Computed values

orthorhombic PH2F3 (Imm2) / BSE on r2SCAN / P K-edge linear dichroism: 1.45 Mb / energy of the first P K-edge peak below the conduction band minimum (BSE): 5.8 eV
orthorhombic GaHfNbO6 (Pna2_1) / Meep, on r2SCAN with the gap of HSE06 / polarization extinction ratio (PER) of the wire grid at 193 nm: 37.4 dB / wire-grid transmittance T at λ = 193 nm: 21 %
tetragonal Ta2VB3O12 (I4_1/amd) / hybrid DFT (HSE06) / calculated band gap: 2.45 eV
tetragonal FeCo2Si6 (I4/mmm) / DFT (r2SCAN) / solar absorptance of a flat surface: 40 % / visible light transmittance of a film 10 nm thick: 56 % / localised surface plasmon Q factor (−ε1/ε2) for 555 nm light: 0.00 / reflectivity at 555 nm: 31 %
Si3N4 (P2/m) / DFT (r2SCAN) / calculated band gap: 4.13 eV [experiment: Si3N4 (amorphous): band gap 5.0 eV (stoichiometric)]
CuIn3Se5 (P1) / r2SCAN's bands fitted to HSE06's (with spin-orbit coupling) / Eg used (HSE06+SOC): 1.12 eV
orthorhombic MgSnO2F2 (Pmmm) / r2SCAN, harmonic / highest phonon frequency calculated with r2SCAN: 794 1/cm / lowest phonon frequency at cell-doubling wave vectors from r2SCAN (negative values denote imaginary modes): 16 1/cm / edge wavenumber ratio ν_high/ν_low for the first gap in the r2SCAN lattice vibration spectrum (1 in the absence of a gap): 1 / 1D u_rms(Sn) at 0 K (r2SCAN): 0.0294 Å / Sn phonon band center from r2SCAN: 219 1/cm / ⟨F⟩_Sn (r²SCAN): 451 N/m
monoclinic (NO)(CO2)(BF4) (P2_1/m) / hybrid DFT (HSE06) / calculated band gap: 4.63 eV
PbBi2S4 (R-3m) / r2SCAN+rVV10 / magnetization M: 0.00 Bohr magnetons per atom
PbSn3As4 (Cmmm), spin-orbit: if heavy / the Boltzmann equation for a metal (on r2SCAN's electron-phonon coupling, with PBEsol's spin-orbit correction) / ρph(300 K): 16.57 micro-ohm cm / r2SCAN electron-phonon resistivity at 300 K in the lowest-resistivity direction, including any SOC correction: 16.24 micro-ohm cm / maximum-to-minimum directional resistivity ratio from r2SCAN with any spin-orbit coupling correction: 1.04 / electron MFP at 300 K (r²SCAN, incl. SOC correction if any): 7.9 nm / Drude relaxation time at 300 K (r2SCAN, with any spin-orbit correction): 6.4 fs / line resistivity at 8 nm linewidth and 300 K (square cross-section, r2SCAN with any spin-orbit coupling correction): 25.3 micro-ohm cm
tetragonal BaPd5Sb4 (100) (I-4) / DFT (r2SCAN) / surface formation energy: 0.63 J/m2
CaAuSi3 (I4mm) / DFT (r2SCAN) / magnetization M: 0.00 Bohr magnetons per atom